According to r2SCAN+U, monoclinic VSiF7 (C2/c, #15) (remark: the magnetic order is undecided) has a site magnetic moment (max.) of 1.55 Bohr magnetons, a magnetisation μ_0M of 0.21 T and an energy change from FM to the most stable non-FM ordering of 0.0 meV per magnetic atom.